At the DFT-r2SCAN level, filled skutterudite LaFe4Sb12 shows a states at the Fermi level of 0.23 per eV per atom.
According to DFT-r2SCAN, LaAuAsO (space group P4/nmm, tetragonal) has a states at the Fermi level of 0.61 per eV per atom.
At the DFT-r2SCAN level, RhPdSn6 (space group C2/m, monoclinic) shows a states at the Fermi level of 0.27 per eV per atom.
At the DFT-r2SCAN level, W2FeB2 (space group P4/mbm, tetragonal) shows a states at the Fermi level of 0.35 per eV per atom.
At the DFT-r2SCAN level, Y3Au4Al7 (space group C2/m, monoclinic) shows a states at the Fermi level of 0.28 per eV per atom.
At the DFT-r2SCAN level, Hf2Cu3Ga (space group Fmmm, orthorhombic) shows a states at the Fermi level of 0.69 per eV per atom.
At the DFT-r2SCAN level, Pd5Au2Sn (space group I4/mmm) shows a states at the Fermi level of 0.17 per eV per atom.
At the DFT-r2SCAN level, Cu2MnSn3S8 (space group R-3m, rhombohedral) shows a states at the Fermi level of 0.009 per eV per atom.